Calculated properties

With PBEsol, we obtain for the (100) surface of CsBi2F7 in Cmmm (7.3 Å film) a specific surface energy of 0.3 J/m^2.
With r²SCAN, we obtain for the ThNCl (100) surface in P4/nmm (film thickness 12.1 Å) a specific surface energy of 1.0 J/m^2.
Calculations on the TiNiSb (110) surface in F-43m (film thickness 12.5 Å) with PBEsol yield a specific surface energy of 1.3 J/m^2.
With r²SCAN, we obtain for the Nb3W3Mo2 (100) surface in Immm (film thickness 9.0 Å) a specific surface energy of 2.9 J/m^2.
With HSEsol, we obtain for the (010) surface of Rb2Au2SeTe in Amm2 (3.5 Å film) (remark: doubtful: it includes the strain energy of another functional's geometry) a specific surface energy of 0.2 J/m^2.
Calculations on the HfZrTi2N4 (11-20) surface in R-3m (film thickness 7.8 Å) with PBEsol yield a specific surface energy of 2.9 J/m^2.
Calculations on the RhBiSe (001) surface in P213 (film thickness 6.3 Å) with MS1 (remark: doubtful: it includes the strain energy of another functional's geometry) yield a specific surface energy of 0.7 J/m^2.
With r²SCAN, we obtain for the RuRh3Co2 (11-20) surface in P3m1 (film thickness 6.6 Å) a specific surface energy of 2.5 J/m^2.
With PET-OMAD-S+D3(BJ) (machine-learned potential), we obtain for the KBrF6 (11-20) surface in R-3m (film thickness 3.8 Å) a specific surface energy of 0.1 J/m^2.
Calculations on the Te (111) surface in Pm-3m (film thickness 9.1 Å) with r²SCAN yield a specific surface energy of 0.4 J/m^2.
Calculations on the YbMgSn (10-10) surface in P-62m (film thickness 6.5 Å) with r²SCAN yield a specific surface energy of 1.1 J/m^2.
Calculations on the (001) surface of Ca2MgO3 in Immm (4.9 Å film) with PBEsol yield a specific surface energy of 1.6 J/m^2.
Calculations on the Sc5CuZn4 (110) surface in P4/mmm (film thickness 9.3 Å) with HSE06 (remark: doubtful: it includes the strain energy of another functional's geometry) yield a specific surface energy of 1.5 J/m^2.
Calculations on the (10-10) surface of Zr3Ti3SiAs2 in P-62m (12.0 Å film) with MACE-MPA-0 (machine-learned potential) yield a specific surface energy of 1.6 J/m^2.
With HSE06, we obtain for the LaPdZnGe2 (100) surface in I-4m2 (film thickness 6.3 Å) (remark: doubtful: it includes the strain energy of another functional's geometry) a specific surface energy of 1.3 J/m^2.
Calculations on the HgSe (001) surface in Pmmn (film thickness 19.2 Å) with r²SCAN (remark: doubtful: it includes the strain energy of another functional's geometry) yield a specific surface energy of 0.3 J/m^2.
Calculations on the (110) surface of Y2CoZn in Fm-3m (7.2 Å film) with PBEsol yield a specific surface energy of 1.2 J/m^2.
Calculations on the (001) surface of AlSb in P42/mnm (10.9 Å film) with r²SCAN yield a specific surface energy of 0.5 J/m^2.
With LDA, we obtain for the Ba2VO4 (001) surface in I4/mmm (film thickness 19.9 Å) (remark: doubtful) a specific surface energy of 0.6 J/m^2.
With HISS, we obtain for the MgY2Sc (110) surface in P4mm (film thickness 12.4 Å) (remark: doubtful: it includes the strain energy of another functional's geometry) a specific surface energy of 1.0 J/m^2.
With SCAN+rVV10, we obtain for the Rh6Al2B (111) surface in Fm-3m (film thickness 18.0 Å) (remark: doubtful: it includes the strain energy of another functional's geometry) a specific surface energy of 2.3 J/m^2.
Calculations on the Pd3Cu (0001) surface in P63/mmc (film thickness 11.1 Å) with LDA (remark: doubtful: it includes the strain energy of another functional's geometry) yield a specific surface energy of 1.8 J/m^2.
Calculations on the Sc3RhIn3Sn2 (10-10) surface in P-62m (film thickness 19.0 Å) with PET-OMAD-S (machine-learned potential) yield a specific surface energy of 0.9 J/m^2.
With N12, we obtain for the InCu3O2 (110) surface in Cmce (film thickness 4.6 Å) (remark: doubtful: it includes the strain energy of another functional's geometry) a specific surface energy of 0.3 J/m^2.
Calculations on the RbHS (100) surface in Cmcm (film thickness 12.2 Å) with PBEsol yield a specific surface energy of 0.2 J/m^2.
Calculations on the Ni8Sb (110) surface in I4/mmm (film thickness 10.6 Å) with GAM (remark: doubtful: it includes the strain energy of another functional's geometry) yield a specific surface energy of 2.3 J/m^2.
With LDA, we obtain for the Sc4Rh2Ga (0001) surface in R-3m (film thickness 7.3 Å) (remark: doubtful: it includes the strain energy of another functional's geometry) a specific surface energy of 1.2 J/m^2.
With PBEsol, we obtain for the (001) surface of Ag2ClF2 in Fddd (7.1 Å film) a specific surface energy of 0.2 J/m^2.
With WC, we obtain for the Hf3ZnGa3 (100) surface in C2/m (film thickness 9.5 Å) (remark: doubtful: it includes the strain energy of another functional's geometry) a specific surface energy of 2.0 J/m^2.
With SevenNet-l3i5 (machine-learned potential), we obtain for the Au3Ag2In (11-20) surface in P-6m2 (film thickness 8.9 Å) a specific surface energy of 0.6 J/m^2.
With PBEsol, we obtain for the (10-10) surface of VIr3 in P63/mmc (9.4 Å film) a specific surface energy of 3.2 J/m^2.
Calculations on the MoPd5 (10-10) surface in P-62m (film thickness 4.1 Å) with PBEsol yield a specific surface energy of 2.2 J/m^2.